{"formula": "Y4HfRh5", "sg": "P4/mmm", "xc": "MACE-MPA-0 (machine-learned potential)", "V/N [A^3/atom]": 19.8}
{"formula": "Br1 Ca1 Cs1 O6 Sr1", "sg": "R3", "xc": "SevenNet-l3i5 (machine-learned potential)", "E_f [eV per atom]": -1.27}
{"formula": "Ag2 S5 Sb2 Se1", "sg": "Cm", "case": "pressure: 1.5 GPa", "xc": "rMS-RPBEl", "density of states N(E) averaged over approximately E_F ± 0.2 eV [states/eV per atom]": 0.485}
{"formula": "Mg3 S2 Se4 Zn3", "sg": "Cm", "xc": "hybrid DFT (HSE06)", "theoretical band gap [eV]": 3.05}